DFT results

HSE gives a magnesium–carbon defect pair (Mg$_{\mathrm{Hf}}$–C$_{\mathrm{O}}$) in ordered Hf$_{0.5}$Zr$_{0.5}$O$_2$ [Pc, No. 7] (ordered alloy, ground-state structure in each charge state) (remark: the supercell may bias an open shell's anisotropy; a charge isn't stable at this strain; not checked against measurements) a formation enthalpy change of the defect in charge state -1 with +2% equibiaxial strain in the (001) plane, Fermi energy at the valence-band edge of -61 meV.
HSE gives Hf on La's site next to a vacancy of O in hexagonal La2O3 [P-3m1] (in its lowest form at each charge) (remark: the supercell may bias an open shell's anisotropy; a charge isn't stable at this strain; not checked against measurements) a formation enthalpy change of the defect in charge state +2 with +2% equibiaxial strain in the (001) plane, Fermi energy at the valence-band edge of 438 meV.